GaN(10-10) slab, initially bare, with F surface coverage of 8.1 atoms per square nanometre, reaction HF(g) → F(surface) + 1/2 H2(g), 0.99 nm^2 surface supercell / rev-vdW-DF2//r²SCAN+rVV10 (remark: not checked against measurements; a rebuilt layer, which a real surface needn't reach) / mean reaction energy between zero coverage and this coverage -0.65 eV
bare monoclinic ZrO2(001), etch step CF3I(g) → CF3 (on 1 O and 1 Zr) + I (on 2 Zr), with the surface's O-Zr formed (CF3I breaking its C-I bond), 1.07 nm² cell / RPBE//r²SCAN+rVV10 (remark: not checked against measurements; the surface is metastable, as it has a lower form) / activation energy from the adsorbed state 1.89 eV / transition state energy with respect to the separated reactants 2.10 eV / activation barrier in the reverse direction 3.05 eV / E_a,overall (largest rise from any state to a later one) 2.10 eV
amorphous oxide with a metal composition of In:Ga:Zn = 1:1:2, H atom (of a hydroxyl; nearest O at 0.982 and 2.07 Å; its O has Ga at 1.93 Å (which has 4 O), Zn at 2.06 Å (4 O), In at 2.31 Å (6 O)) at interstitial H (charge +1; as a hydroxyl; nearest metals Ga at 2.4 Å, Zn at 2.5 Å, Ga at 2.7 Å, Zn at 2.8 Å and In at 2.9 Å) / r2SCAN meta-GGA (remark: such values missed their lab check, which had only other elements; a learned potential made the glass) / ²H NMR quadrupolar coupling parameter C_Q 0.246 MHz / electric field gradient asymmetry parameter 0.01
low-cristobalite SiO2(101) with 4.9 single silanol groups per square nanometre, reaction O-Ni(EtCp)* + H2O → O-Ni(OH)* + EtCpH (co-reactant's ligand exchange; following O-H* + Ni(EtCp)2 → O-Ni(EtCp)* + EtCpH; the grafted Ni is bonded to one O and one OH of the surface), periodic surface cell, 1.63 nm² / transition-state theory on HSE06-D3(BJ)//r²SCAN+rVV10 (remark: r2SCAN+rVV10 missed its lab check on barriers; a lower path may exist; the products lie above the transition state) / log10 of the gas-surface reaction rate in s⁻¹ per free site at a reactant gas pressure of 1 Torr and 100 °C -3.3 / log10 of the gas-surface reaction rate in s⁻¹ per free site at a reactant gas pressure of 1 Torr and 200 °C -2.2 / log10 of the gas-surface reaction rate in s⁻¹ per free site at a reactant gas pressure of 1 Torr and 300 °C -1.5 / log10 of the gas-surface reaction rate in s⁻¹ per free site at a reactant gas pressure of 1 Torr and 400 °C -1.0 / base-10 logarithm of the rate constant (s⁻¹) at 100 °C, with the adsorbed state as the initial state -1.7 / base-10 logarithm of the rate constant (s⁻¹) at 200 °C, with the adsorbed state as the initial state 1.3
amorphous Ga-Zn oxide (Ga:Zn = 5:1), O atom (bonded to 2 Ga and 1 Zn; 3.78 Å from the defect) at an O vacancy (charge 0; the missing O was bonded to 2 Ga and 1 Zn; nearest metals Ga at 1.3 Å, Zn at 1.8 Å, Ga at 2.4 Å, Ga at 2.9 Å and Zn at 3.5 Å) / r2SCAN meta-GGA (remark: not checked against measurements; a learned potential made the glass; with the core hole its sign may differ) / O 1s XPS binding energy shift (initial-state approximation) referenced to the mean of all O sites in the defect-free film -0.51 eV / O 1s binding energy shift in the initial-state approximation, relative to the same atom without the defect 0.00 eV
hafnium zirconate (Pc), tungsten atom occupying a hafnium lattice site paired with a silicon atom occupying a hafnium lattice site, polar orthorhombic phase, Hf and Zr in alternate (001) planes, charge +1, spin 1/2, about C1 symmetry, nucleus: Zr with 7 O at 2.05 to 2.26 Å, 3.38 Å from the atom with the most spin / PBEsol on HSE06 geometries (remark: not checked against measurements) / ⁹¹Zr nuclear quadrupole coupling constant (NQCC) -21.6 MHz
gaseous PbOF2, name: difluorooxolead / G0W0@ωB97X-D3(BJ)//ωB97X-D3(BJ) (remark: not checked against measurements) / binding energy of occupied level 2, counted from the highest, with levels of like energy grouped 13.7 eV / binding energy of occupied level 3, counted from the highest, with levels of like energy grouped 14.5 eV / binding energy of occupied level 4, counted from the highest, with levels of like energy grouped 14.8 eV / binding energy of occupied level 5, counted from the highest, with levels of like energy grouped 15.3 eV / binding energy of occupied level 6, counted from the highest, with levels of like energy grouped 18.6 eV / binding energy of occupied level 7, counted from the highest, with levels of like energy grouped 28.4 eV
BaTiO3 perovskite (1 Ca_Ti + 1 O vacancy per 8 f.u.), minimum-energy configuration among those sampled, fully optimized, P1 symmetry, a ≤ b ≤ c in pseudocubic notation, monodomain, clamped-cell response at 0 K / r²SCAN+rVV10 with PBEsol's Born charges and ε∞ (remark: this method missed its lab check; functionals give different space groups; the cell is polar, so this may be a frozen ferroelectric's response) / average static permittivity ⟨ε_s⟩ 76.0 / static κ along the a axis 185
Pd(111) with 1.0 Br/nm² on the terrace, etch step *PdBr + *Br → PdBr2(g) (the Pd is an adatom, and takes Br from the terrace), 1.05 nm^2 surface supercell / RPBE//r²SCAN+rVV10 (remark: not checked against measurements; a higher saddle may lie on the way; another form of the site takes a further ligand with no barrier; its electronic state is in doubt; the saddle may be that of another motion) / energy barrier 0.12 eV / barrier for the reverse step, starting from the adsorbed products 0.23 eV
gaseous Ir(SiH3), name: (silyl)iridium / binary-encounter-Bethe (BEB) theory on G0W0 levels//ωB97X-D3(BJ) (remark: not checked against measurements) / electron-impact ionisation rate coefficient for Maxwellian electrons at kT = 2 eV 7.9e-16 m³/s / electron-impact ionisation rate coefficient for Maxwellian electrons at kT = 3 eV 5.2e-15 m³/s / electron-impact ionisation rate coefficient for Maxwellian electrons at kT = 5 eV 2.7e-14 m³/s / electron-impact ionisation rate coefficient for Maxwellian electrons at kT = 10 eV 1.2e-13 m³/s
an extra Ag atom in amorphous sp²-bonded BN, charge -1, Fermi level at mid-gap, mean over cells' lowest sites / r2SCAN meta-GGA (remark: not checked against measurements; the glass is a bond-switching model; the guest binds to a flaw of the glass in some cells; the glass settled further in some cells; charge or spin leaves the guest in some cells) / E_sol (ref. bulk Ag) 2.14 eV / incorporation energy relative to an isolated Ag atom -0.73 eV
molybdenum at the Σ27 (115)[1-10] symmetric tilt grain boundary in fcc Cu, substitutional solute on the Cu site, 1.0 atoms nm⁻² / r²SCAN + Landauer transport (remark: this method missed its lab check on pure metals' clean boundaries; may depend on the cell's size; what a magnetic solute adds depends strongly on the functional; the functionals differ on the solute's moment; may not be converged; the boundary changed form in its last relaxation) / increase in resistance-area product over the clean boundary 0.244 fΩ m² / resistance–area product (RA) 0.365 fΩ m² / average electron reflection coefficient 29.2 % / areal Landauer conductance 0.7997 ×10¹⁵ S/m²